First-principles data

* Zr₂S₃ (C2/m), -1.5% uniaxial deformation along [100]: DFT-r2SCAN d_max from Zr to its first coordination shell 2.633 Å, average transverse strain 0.406 %
* Zr2Co2Li (Immm), -2% uniaxial strain along [010]: DFT-r2SCAN d_max from Zr to its first coordination shell 3.101 Å, average transverse strain 0.720 %
* MoW₂ZrSe₃S₅ (Pm), +1% uniaxial deformation along [100]: r²SCAN+D3(BJ) d_max from Zr to its first coordination shell 2.697 Å, average transverse strain -0.187 %
* ordered Hf₁.₅Zr₀.₅C (Pm), +2% uniaxial deformation along [010]: DFT-r2SCAN d_max from Zr to its first coordination shell 2.321 Å, average transverse strain -0.492 %
* ZrTa2Mo2C5 (C2/m), +2% biaxial strain in the (100) plane: DFT-r2SCAN d_max from Zr to its first coordination shell 2.330 Å, strain along the (100) plane normal -1.104 %
* HfZr2Pt4Ge4 (Immm): DFT-r2SCAN d_max from Zr to its first coordination shell 3.264 Å
* Co₂Zr₂HfSc₂ (P1), -2% uniaxial deformation along [100]: DFT-r2SCAN d_max from Zr to its first coordination shell 2.811 Å, average transverse strain 0.676 %
* FeZr₂Hf₄As₂ (Amm2), -1% uniaxial deformation along [010]: DFT-r2SCAN d_max from Zr to its first coordination shell 2.555 Å, average transverse strain 0.325 %
* WCrZr₁₀ (P1̄), (001) biaxial strain, ε = -1.6%: DFT-r2SCAN (remark: doubtful: the result may have an error that comes from the set-up or the analysis) d_max from Zr to its first coordination shell 3.757 Å
* HfZrTi2Te8 (P2/m), -0.75% uniaxial strain along [100]: r²SCAN+D3(BJ) d_max from Zr to its first coordination shell 2.879 Å, average transverse strain 0.166 %
* Zn₂ZrHf₅O₂ (Amm2): DFT-r2SCAN d_max from Zr to its first coordination shell 2.289 Å
* Cd₅FeZr₆ (Immm), external pressure of 6 GPa: DFT-r2SCAN d_max from Zr to its first coordination shell 3.207 Å, volume change -5.038 %
* SrZrO3 (Cmcm), at 5 GPa: DFT-r2SCAN d_max from Zr to its first coordination shell 2.083 Å, volume change -2.895 %
* ZrHfBa₂F₁₂ (C222): DFT-HSE06 d_max from Zr to its first coordination shell 2.235 Å
* zirconium triselenide (Cmcm), external pressure of 4 GPa: r²SCAN+D3(BJ) d_max from Zr to its first coordination shell 2.811 Å, volume change -8.127 %
* HgZn₂Co₃Zr₃ (Amm2): DFT-PBEsol d_max from Zr to its first coordination shell 3.009 Å